## Sc2Se2S (C2/m, #12), temperature: 300
PET-OMAD, anharmonic (SCPH), on a structure that the potential relaxed and DFT didn't results
lowest static phonon frequency in the supercell at 300 K (SCPH, machine-learned potential): 46 cm⁻¹
static ω of the softest cell-doubling phonon (T = 300 K, SCPH, ML potential): 51 cm⁻¹
static ω(Γ) of the lowest optical mode, if IR-active, at T = 300 K (SCPH, MLIP): 95 cm⁻¹
degree of anharmonicity at 300 K with zero-point vibrations included (SCPH, ML potential): 0.26
MLIP-based SCPH lattice vibrational free energy at 300 K: -14.4 meV per atom
SCPH stabilisation temperature with a machine-learned force field: 0.0 K